First-principles data

Li2Tl2SSe3 (C2) by MACE-MPA-0+D3(BJ) (machine-learned potential) -> Voigt–Reuss–Hill shear modulus 13.34 GPa, E_VRH 35.38 GPa, highest Γ-point phonon frequency of the simulation cell 413.8 cm^-1, Poisson's ratio νH in the Hill approximation 0.326, isotropic aggregate VP 3.035 km s⁻¹, polycrystalline shear wave velocity 1.541 km s⁻¹
LaY4Ag (No. 123) by HSE06 -> density of states N(E) averaged over approximately EF ± 0.2 eV 1.312 states/eV per atom, Voigt–Reuss–Hill shear modulus 20.50 GPa, E_VRH 52.27 GPa, single-crystal elastic constant C11 68.69 GPa, single-crystal elastic constant C12 25.65 GPa, single-crystal elastic constant C13 27.38 GPa
ThCr2Si2-type LaNi2As2 by PET-MAD-S 1.6 (machine-learned potential) -> cell volume per atom 17.3 Å3/atom
AuInSe4 (No. 12) by LDA -> density of states N(E) averaged over approximately EF ± 0.2 eV 0.351 states/eV per atom
DyFe2O6 (No. 162) by CHGNet 0.3.0 (machine-learned potential) -> Voigt–Reuss–Hill shear modulus 24.25 GPa, E_VRH 67.94 GPa, single-crystal elastic constant C11 154.8 GPa, single-crystal elastic constant C12 110.3 GPa, single-crystal elastic constant C13 87.95 GPa, single-crystal elastic constant C33 148.5 GPa
ordered CsMg0.5Cd0.5P (No. 115) by HSE06 -> lattice parameter a 4.516 angstrom, cell parameter along the c axis 8.818 angstrom, ρ 4.289 g cm⁻³, ⟨dNN⟩ 2.980 angstrom, average distance d_avg from P to the 4 nearest atoms 2.688 angstrom
NiPt5Fe2 (No. 139) by EAM (force field) (remark: without LO-TO splitting) -> maximum zone-center phonon frequency (no LO-TO splitting) 221 cm^-1
Y3PTe2 (No. 164) by PBEsol -> bulk modulus 74 GPa
In5GaP4Sb2 (No. 156) by r2SCAN+rVV10 -> cell volume per atom 27.4 Å3/atom
CoGa2 (No. 123), +2% biaxial strain in the (110) plane by HSE06 -> computed bandgap energy 0.00 eV
Zr4Al (No. 87) by PBEsol -> bulk modulus 101 GPa
CuAgHgSnSe2Te2 (No. 5), +0.8% biaxial strain in the (010) plane by PET-OMat-S (machine-learned potential) -> strain-induced change in total energy 0.509 meV atom⁻¹, ⟨σ∥⟩ (tension positive) 0.326 GPa